Calculated properties

According to r²SCAN, hexagonal TaNbP₂ (tantalum niobium phosphide) [P-6m2] has a computed Eg of 0.00 eV.
According to HSE, trigonal WMoSTe₃ [P3m1] has a computed largest energy gap near the Fermi level of 0.908 eV and a computed energy separation between the highest filled and lowest empty states of 0.908 eV.
According to HSEsol, a neutral N vacancy (next to 4 Al and 2 Sc) in ScAl3N4 [Pm-3m] (32-atom cell) (remark: doubtful) has a net μ_spin per cell of 0.000 μ_B and a highest spin magnetic moment among all atomic sites of 0.000 μ_B.
According to GGA-PBEsol, rock-salt YN has a bulk elastic modulus of 170 GPa.
According to PET-OMAD-S (machine-learned potential), monoclinic AlBP₂ [Cm] has a mixing energy relative to BP and AlP in the P63mc structure of 150.7 meV atom⁻¹.
At the HSE06@PBE level, the (11-20) facet of trigonal HgZnS₂ (mercury zinc sulfide) [P3m1] (thickness t = 5.9 Å) shows a computed Eg of 2.80 eV.
At the GGA-PBEsol level, the monoclinic Ge₄S₂SeTe (010) surface [Cm] (thickness t = 5.9 Å) shows a valence band maximum below the vacuum level of 4.83 eV.
According to GGA-PBEsol, cubic V₁₂CdHgGe₂ (vanadium cadmium mercury germanide) [Fm-3] (remark: doubtful) has a density of electronic states g(E) within roughly 0.4 eV on either side of the Fermi level of 1.383 states/eV per atom.